Formula; Case; Theory; ²⁷Al quadrupolar coupling constant [MHz]; Integrated spin magnetization in the atom's Voronoi volume [electrons]
2H-AlN; Al vacancy defect complexed with a H interstitial, charge -1, spin 1/2, about Cs symmetry, nucleus: Al with 4 N at 1.87 to 1.93 Å, 1.87 Å from the atom with the most spin, mean of 2 alike; PBEsol on HSE06 geometries; 6.22; -0.001